Simulation summary

cubic GaAs, V(Ga) defect, charge 0, spin 3/2, about C3v symmetry, nucleus: As with 3 Ga at 2.46 Å, with the most spin by r²SCAN on HSE06 geometries (remark: the isotropic part lacks core polarization; in a test radical the isotropic part was over 25% off the all-electron value) → isotropic ⁷⁵As hyperfine coupling a 109 MHz, axial ⁷⁵As hyperfine coupling b (A∥ = a + 2b) 58.4 MHz